First-principles data

formula, symmetry, system, theory, remark, result
orthorhombic FePd₃, Pmmm, -, MEAM (force field), -, atomic volume 14.3 A^3/atom
monoclinic NiNbO₄(0 0 1) surface, P2/c, 5.0 Å film, r²SCAN+rVV10, -, EA 6.48 eV
rhombohedral In₃Ga₂P₂As₃(11-20) surface, R3m, 8.2 Å film, HSE06 hybrid DFT, -, EA 3.65 eV
monoclinic Ga₂AlAsSb₂, P2₁, "In-on-Ga substitution (next to 4 Sb), 1 in 8", PBEsol+D3(BJ), doubtful: it includes the strain energy of another functional's geometry, ΔE_sub 0.32 eV
monoclinic Sc₃AlIn₂N₆, C2/m, -, DFT (PBEsol), -, enthalpy of mixing ΔH_mix from the C2/m end members ScInN₂ and ScAlN₂ 11.28 meV atom⁻¹; mh* (harmonic average over directions) 0.682 m₀
trigonal ordered Hf₀.₅Ti₀.₅Se₂, P-3m1, "neutral Hf self-interstitial, 24-atom cell, from the pure elements", rev-vdW-DF2, doubtful: it includes the strain energy of another functional's geometry, E_form -1.41 eV
tetragonal AuCuAl₄(1 0 0) surface, I422, 9.2 Å film, PBE+D3, -, E_vac − EF 4.11 eV
orthorhombic AuAl(0 0 1) surface, Pnma, 9.4 Å film, WC, -, mean density of states in a window of roughly ±0.2 eV centred on EF 0.331 states/eV per atom
PbF2, -, "(001) film, about 8 Å thick, with Sn for the outermost Pb", DFT (PBEsol), -, EA 2.58 eV
Sn2S3Se, Cm, "sheet, 1 layer", HSE06@PBE, -, calculated Eg 1.86 eV
triclinic In₄AlSbAs₄, P1, -, PBE+SOC, doubtful: so small a gap may close between the k-points, calculated Eg 0.02 eV
CrSi2-type tantalum digermanide(0001) surface, -, 6.7 Å film, PET-MAD-S 1.6 (machine-learned potential), -, surface energy 1.66 J/m²
trigonal NiCuAl, P3m1, -, DFT (PBEsol), -, formation enthalpy -0.23 eV/atom
monoclinic ordered Hf₀.₅Zr₀.₅S₂, P2/m, "2D slab, 1 layer", optB88-vdW, -, IP 6.47 eV
trirutile iron(II) tantalate(1 0 0) surface, -, 7.2 Å film, DFT (PBEsol), -, net magnetization 0.44 μB/atom
beta-lead(II) oxide, Pbcm, "2D slab, 1 layer", PBE+D3(BJ), -, average distance from each atom to its closest neighbor 2.248 angstrom; thickness between the outermost atoms 2.725 angstrom; a-axis length 4.785 angstrom; lattice parameter b 5.617 angstrom
W4S3Te5, Pm, -, rev-vdW-DF2, -, formation enthalpy -0.31 eV/atom
orthorhombic vanadyl arsenate, Pmn2₁, "2D slab, 1 layer", PBE+D3(BJ), -, IP 8.52 eV
trigonal ordered InAs₀.₇₅Sb₀.₂₅(11-20) surface, P3m1, 4.4 Å film, DFT (PBE), -, surface energy 0.30 J/m²
monoclinic BST50, Pm, "neutral O vacancy defect (site 3 of 4), 30-atom cell", vdW-DF-cx, "doubtful: the moment doesn't fit the electron count, so bands are partly filled on this k-mesh", M_tot per cell 0.905 μB; highest spin moment of any atom 0.222 μB
trigonal HfSiC₂, P3m1, "N-on-C substitution (next to 1 Si), 1 in 16", PBE0, -, calculated largest gap near EF 1.257 eV; calculated E_gap (HOMO-LUMO) 0.773 eV; M_tot per cell 1 μB; highest spin moment of any atom 0.108 μB
TiW, Cmmm, -, r2SCAN meta-GGA, -, atomic volume 16.1 A^3/atom
zinc-blende HfC, F-43m, "(110) surface, 7.1 Å film", DFT (PBE), -, EA 3.02 eV
Sc2AlN3, Immm, "(001) surface, 18.3 Å film", DFT-LDA, doubtful: it includes the strain energy of another functional's geometry, surface energy 3.03 J/m²
rhombohedral MgSnBi₂(11-20) surface, R3m, 4.8 Å film, revPBE, -, IP 4.44 eV
rhombohedral SrCu₂Ga, R-3m, -, DFT (PBEsol), -, mean density of states in a window of roughly ±0.2 eV centred on EF 0.482 states/eV per atom; mean Fermi velocity ⟨vF⟩ 6.256 10⁵ m/s
Sn3Ge3N8, Imm2, "Sb substituting for Ge (4-fold site), 1 in 6", DFT (PBE), -, calculated E_gap (HOMO-LUMO) 0.000 eV
trigonal Ti₂NbCAs₂, P3m1, "Zr-on-Ti substitution (6-fold site), 1 in 8", DFT (PBE), doubtful: it includes the strain energy of another functional's geometry, ΔE_sub -0.08 eV
orthorhombic Hf₃Ge₄Si₂, C222, -, SCAN, doubtful: it includes the strain energy of another functional's geometry, formation enthalpy -0.46 eV/atom
cubic Pt₃Al, Pm-3m, -, DFT (PBE), -, mean density of states in a window of roughly ±0.4 eV centred on EF 0.610 states/eV per atom
trigonal ordered Hg₀.₅Zn₀.₅S, P3m1, "neutral Zn on the Hg site, 36-atom cell", DFT (PBEsol), -, calculated largest gap near EF 0.406 eV; calculated E_gap (HOMO-LUMO) 0.406 eV
AlGaAs2, P4/mmm, -, SCAN, -, calculated Eg 0.00 eV